Calculated properties

Ta2Ni2AlIn [P-4m2] was studied in r2SCAN+rVV10, where its volume equals 16.5 Å3/atom.
Within r2SCAN+D3(BJ), Sc2Bi2Sb2S9 [Cm] is found to have a first-shell ⟨d⟩ at the S site of 2.749 Å.